When H3PO4-assisted hydrolysis of the Si–N bond in the silicon nitride cluster model Si(NH2)2(OH)-NHSiH3 in aqueous solution (3 additional explicit water molecules, 1 M etchant, associative mechanism) is calculated with ωB97M-V/SMD//B3LYP-D4 (remark: this method missed its lab check), the Gibbs energy of the eighth transition state relative to the separated reactants (Si-N breaks, 25 °C) is -19.4 kJ/mol and the ΔG of the product complex vs. separated reactants (25 °C) is -41.5 kJ/mol.